Computed values

crystal, space group, theory, reflectance (450 nm) [%], reflectance (550 nm) [%], reflectance (633 nm) [%], reflectance (650 nm) [%]
Hf2NiN, Cmcm, r2SCAN meta-GGA, 53, 49, 54, 55
UNi2Ru, P4/mmm, r2SCAN meta-GGA, 61, 53, 55, 56
Mn2O2Se, I4/mmm, r2SCAN meta-GGA, 53, 65, 68, 68
AgAu2Al2, P4/mbm, r2SCAN meta-GGA, 75, 77, 79, 79
Mn2TaAl, Fm-3m, r2SCAN meta-GGA, 51, 44, 48, 49
La2Pt2SbP, P3m1, r2SCAN meta-GGA, 40, 40, 42, 42
Sc2AlB6, Pbam, r2SCAN meta-GGA, 42, 42, 43, 44
Sr2Pd4InSn, P-3m1, r2SCAN meta-GGA, 39, 52, 54, 56
YPd2B2C, I4/mmm, r2SCAN meta-GGA, 37, 36, 39, 40
Sc2Fe3Co, P63/mmc, r2SCAN meta-GGA, 54, 52, 59, 61
SrIr2Al5, Immm, r2SCAN meta-GGA, 45, 50, 62, 64
ScZr2Zn5, I4/mmm, r2SCAN meta-GGA, 51, 53, 47, 48
IrZnSn4, C2/m, r2SCAN meta-GGA, 62, 61, 62, 62
Sc6Pd5Pt, Immm, r2SCAN meta-GGA, 20, 41, 60, 63
V6MnAl, Pm-3, r2SCAN meta-GGA, 56, 63, 65, 66
PbIr2O6, P-31m, r2SCAN meta-GGA, 14, 16, 19, 21